| Formula | Symmetry | System | Functional | Remark | Result |
|---|---|---|---|---|---|
| Mn2Pd6Ag | C2/m | - | GGA-PBEsol | not the ground state | density of states within about 0.2 eV of the Fermi level 0.657 states/eV per atom; spin polarisation near the Fermi level 2.36 %; largest spin moment on one atom 3.990 μB |
| PtV2Te6 | C2/m | - | HLE17 | - | density of states within about 0.2 eV of the Fermi level 0.496 states/eV per atom; spin polarisation near the Fermi level 19.41 %; largest spin moment on one atom 2.332 μB |
| (10-10) MgRh2 surface | P6_3/mmc | 8.8 Å thick layer | HSE | - | density of states within about 0.2 eV of the Fermi level 0.562 states/eV per atom |
| (1 1 0) ZrNi5Al4 surface | P4/mmm | 4.1 Å thick layer | r²SCAN | doubtful | density of states within about 0.2 eV of the Fermi level 0.578 states/eV per atom |
| (0 1 0) Sr2HfBiO6 surface | P2_1/c | 8.9 Å thick layer | WC | doubtful: a missing or small moment may come from starting with too little spin, or none | density of states within about 0.2 eV of the Fermi level 0.217 states/eV per atom |
| ordered Cd0.8Hg0.2O | I4/m | - | r2SCAN+rVV10 | - | density of states within about 0.2 eV of the Fermi level 0.141 states/eV per atom |
| AuGa2 | - | (111)-cut slab, about 10 Å thick, with antimony in place of the outermost gallium | rSCAN | - | density of states within about 0.2 eV of the Fermi level 0.317 states/eV per atom |
| (1 0 0) Co2Ni3Al2 surface | C2/m | 3.7 Å thick layer | AM05 | - | density of states within about 0.2 eV of the Fermi level 1.528 states/eV per atom; spin polarisation near the Fermi level -66.70 %; largest spin moment on one atom 1.490 μB |
| U2Pt2In | P4/mbm | - | MS-PBEl | not the ground state | density of states within about 0.2 eV of the Fermi level 2.238 states/eV per atom; spin polarisation near the Fermi level 65.26 %; largest spin moment on one atom 1.756 μB |
| (10-10) BaV2CoO8 surface | P-3 | 13.4 Å thick layer | LDA | - | density of states within about 0.2 eV of the Fermi level 0.460 states/eV per atom; spin polarisation near the Fermi level -97.23 %; largest spin moment on one atom 0.717 μB |
| (1 0 0) ScFe4P2 surface | P4_2/mnm | 10.2 Å thick layer | r²SCAN | - | density of states within about 0.2 eV of the Fermi level 0.731 states/eV per atom; spin polarisation near the Fermi level -19.54 %; largest spin moment on one atom 2.813 μB |
| NiZrP2 | P4/nmm | - | GGA-PBEsol | - | density of states within about 0.2 eV of the Fermi level 0.453 states/eV per atom |